DFT results

compound  case  functional  remark  defect-induced band shift relative to the Fermi level in cation plane 7 [eV]  defect-induced band shift relative to the Fermi level in cation plane 8 [eV]
shorted MIM capacitor with a wurtzite Al₀.₆₇Sc₀.₃₃N(0001) dielectric and Al(111) electrodes  8 cation planes thick, ordered alloy with zigzag chains of the rarer cation, fcc Al strained to fit the film, abrupt single-domain model, polarized from bottom to top, with one N vacancy in the layer of cation plane 5 from the bottom, one per 55 Å², neutral cell, planes counted from the interface that the polarization points away from  r2SCAN+rVV10  not checked against measurements; an electrode reconstructed  -0.29  -0.08
short-circuited TiN(111)/HfO₂(001)/TiN(111) capacitor with a polar Pca2_1 film and Ti-terminated electrodes  8 cation planes thick, rock-salt TiN strained to fit the film, abrupt single-domain model, polarization counted from cubic fluorite, polarized from bottom to top, with one O moved from the film's outermost layer into the electrode at the bottom interface, one per 79 Å², neutral cell, planes counted from the interface that the polarization points away from  r2SCAN+rVV10  not checked against measurements; an electrode reconstructed; the defect may be spread over several sites  0.02  0.00